When the Ir_Cu defect in 2H-YCuO₂ [No. 194] (x_Ir = 12.5%) is calculated with PBEsol, the total magnetization of the cell is 2 μ_B.

We ran LDA on a neutral Al vacancy (site 3 of 3) in Sc4Al3N7 [Cm] (42-atom cell) and found that its total magnetization of the cell is 1.011 μ_B and its max. atomic spin moment m_s is 0.241 μ_B.

We ran r²SCAN on the Cl_Se defect in BeZn₃Se₄ [No. 215] (1-in-16 replacement) and found that its total magnetization of the cell is 0.926 μ_B and its max. atomic spin moment m_s is 0.058 μ_B.

We ran r²SCAN on the Br_O defect in rutile (TiO₂) (1-in-32 replacement) and found that its total magnetization of the cell is 0.996 μ_B and its max. atomic spin moment m_s is 0.159 μ_B.

When the Ni_Ga defect (site 2 of 2) in CdGa₄O₇ [No. 15] (1-in-8 replacement) is calculated with LDA, the total magnetization of the cell is 3.001 μ_B and the max. atomic spin moment m_s is 1.799 μ_B.

We ran HSE06 on Mn substituting for Co in FeCoNiAl [F-43m] (1 in 8) (remark: doubtful) and found that its total magnetization of the cell is 44 μ_B.

When N substituting for O (site 1 of 2) in LiBC2O4F2 [Cmcm] (1 in 16) is calculated with WC, the total magnetization of the cell is 1 μ_B and the max. atomic spin moment m_s is 0.864 μ_B.

When the Sb_Se defect in CsCrSe₂ [No. 166] (1-in-14 replacement) is calculated with r²SCAN, the total magnetization of the cell is 22 μ_B and the max. atomic spin moment m_s is 3.213 μ_B.

We ran r²SCAN+D3(BJ) on the neutral vanadium self-interstitial in CsVI₃ [No. 194] (supercell of 30 atoms) (remark: not the ground state) and found that its total magnetization of the cell is 17 μ_B and its max. atomic spin moment m_s is 2.791 μ_B.

When Cd substituting for Li (site 1 of 2) in Li2MgMnF6 [R3] (1 in 8) is calculated with PBEsol, the total magnetization of the cell is 21 μ_B and the max. atomic spin moment m_s is 4.326 μ_B.

We ran PBEsol on Ti substituting for Ba in BaCu2O2 [I41/amd] (10% Ti) (remark: doubtful: the moment doesn't fit the electron count, so bands are partly filled on this k-mesh) and found that its total magnetization of the cell is 0.889 μ_B and its max. atomic spin moment m_s is 0.549 μ_B.

When the Mg_Li defect (4-fold site) in ordered K₀.₄Li₀.₆I [No. 12] (1-in-9 replacement) is calculated with PBEsol+D3(BJ), the total magnetization of the cell is 1 μ_B and the max. atomic spin moment m_s is 0.490 μ_B.

When the Sb_Al defect in TiSi2-type RuAl₂ (1-in-16 replacement) is calculated with PBEsol (remark: doubtful), the total magnetization of the cell is 0.128 μ_B and the max. atomic spin moment m_s is 0.022 μ_B.

When Cl substituting for O in Sr4IrO6 [R-3c] (4.17% Cl) is calculated with PBEsol, the total magnetization of the cell is 3 μ_B and the max. atomic spin moment m_s is 0.464 μ_B.

We ran r²SCAN on Ti substituting for V in CuMnVO4 [Cmcm] (1 in 4) (remark: not the ground state) and found that its total magnetization of the cell is 19 μ_B and its max. atomic spin moment m_s is 4.415 μ_B.

We ran r²SCAN on Mn substituting for Ir in SrRu2IrGa4 [R-3m] (1 in 4) (remark: doubtful) and found that its total magnetization of the cell is 4.113 μ_B.

We ran HSE06 on the La_Ba defect (site 2 of 2) in Ba₃NbFe₂O₉ [No. 164] (x_La = 16.7%) (remark: doubtful: the cells may be in different spin or electronic states, so their differences needn't come from the stated change) and found that its total magnetization of the cell is 17 μ_B.

We ran TM on the Pt_Ag defect in AgIF₆ [No. 225] (1-in-4 replacement) (remark: doubtful) and found that its total magnetization of the cell is 0.340 μ_B and its max. atomic spin moment m_s is 0.055 μ_B.

We ran optB88-vdW on the P_O defect (next to 2 Ca and 4 Sr) in ordered Sr₀.₅Ca₀.₅O [No. 123] (1-in-16 replacement) and found that its total magnetization of the cell is 0.998 μ_B and its max. atomic spin moment m_s is 0.318 μ_B.

When the Pt_Cu defect in CsCu₃O₂ [No. 164] (x_Pt = 5.56%) is calculated with optB88-vdW (remark: doubtful: the moment doesn't fit the electron count, so bands are partly filled on this k-mesh), the total magnetization of the cell is 0.557 μ_B and the max. atomic spin moment m_s is 0.188 μ_B.

When the Vac_O⁰ defect (5-fold site) in Li₂BaMnV₂O₈ [No. 147] (supercell of 42 atoms) is calculated with r²SCAN+rVV10 (remark: doubtful: the run may have ended in a false, metastable or unconverged electronic or spin state), the total magnetization of the cell is 17 μ_B and the max. atomic spin moment m_s is 4.209 μ_B.

When the V_N⁰ defect in MgBe₂N₂ [No. 164] (supercell of 45 atoms) is calculated with mBJ, the total magnetization of the cell is 1 μ_B and the max. atomic spin moment m_s is 0.137 μ_B.

When the V_N⁰ defect (site 5 of 8) in GaAl₄B₃N₈ [No. 8] (supercell of 48 atoms) is calculated with r²SCAN, the total magnetization of the cell is 1 μ_B and the max. atomic spin moment m_s is 0.059 μ_B.

We ran r²SCAN+D3(BJ) on the W_Nb defect in Cu₃Nb₂O₈ [No. 2] (1-in-4 replacement) (remark: not the ground state) and found that its total magnetization of the cell is 5 μ_B and its max. atomic spin moment m_s is 0.665 μ_B.